With GGA-PBE, we obtain for the (001) alpha-tellurium dioxide surface (11.2 Å thick) (remark: doubtful: it includes the strain energy of another functional's geometry) a surface formation energy of 0.51 J/m^2.

Calculations on MoW2Si6 (C2/m) with optB86b-vdW (remark: doubtful) yield a mean density of states in a window of roughly ±0.2 eV centred on EF of 0.086 states/eV per atom.

Calculations on a neutral V_Se center (next to 3 Ga) in ordered In0.5Ga0.5S0.5Se0.5 (P3m1) (32-site supercell) with PBE0 yield a theoretical largest energy gap near the Fermi level of 1.171 eV and a theoretical HOMO-LUMO gap of 1.171 eV.

With GGA-PBEsol, we obtain for the (110) GaPdLi2 surface (F-43m) (10.6 Å thick) a surface formation energy of 1.02 J/m^2.

Calculations on a 2D form of MoTiTe4 (C2/m) (1L) with PET-MAD-S 1.6 (machine-learned potential) (remark: doubtful: it includes the strain energy of another functional's geometry) yield an enthalpy of formation of -0.48 eV/atom.

Experiment gives Bi2O2Se (I4/mmm) an ionisation energy of 5.1 eV (n-type, valence band level). Calculations on the (101) bismuth oxyselenide surface (I4/mmm) (11.2 Å thick) with LDA yield an ionisation energy of 4.86 eV.

Calculations on a 2D form of 1T-hafnium diselenide (P-3m1) (4 ML) with LDA yield a CBM depth below vacuum of 5.39 eV.

Calculations on a F_O center (site 1 of 3) in a sheet of PAsO4 (1 in every 16 substituted) with HSE06@PBE (remark: doubtful) yield a CBM depth below vacuum of 3.90 eV.

With r²SCAN, we obtain for a Bi_Si center in CaF2-type cobalt disilicide (1 in every 16 substituted) a mean density of states in a window of roughly ±0.4 eV centred on EF of 0.298 states/eV per atom.

With r²SCAN, we obtain for the (11-20) ordered In0.5Al0.5P0.5As0.5 surface (R3m) (12.4 Å thick) an ionisation energy of 5.36 eV.

Calculations on a neutral Mo vacancy in WMoS4 (P-6m2) (under +2% of biaxial strain in the (0001) plane, 24-atom cell) with HSE (remark: doubtful: the moment doesn't fit the electron count, so bands are partly filled on this k-mesh) yield a theoretical HOMO-LUMO gap of 0.000 eV, a total spin moment per cell of 1.5 μ_B and a maximum local spin moment of 0.148 μ_B.

Calculations on PtSnS2Se2 (C2/m) with GGA-PBE (remark: doubtful) yield a mean density of states in a window of roughly ±0.2 eV centred on EF of 0.059 states/eV per atom.

With LDA, we obtain for the (110) surface of Ti2CN (P4/mmm) (8.5 Å film) a theoretical band-gap energy of 0.00 eV.

With r²SCAN, we obtain for IrNa4O4 (I4/m) a maximum local spin moment of 0.453 μ_B.

With vdW-DF2, we obtain for the (11-20) ordered Hg0.25Cd0.5Zn0.25O surface (P3m1) (3.5 Å thick) an ionisation energy of 5.48 eV.

Calculations on a Ti_Sc center (4-fold site) in scandium aluminate (Cm) (25% Ti-doped) with PBE+U+D2 yield a total spin moment per cell of 1 μ_B and a maximum local spin moment of 0.751 μ_B.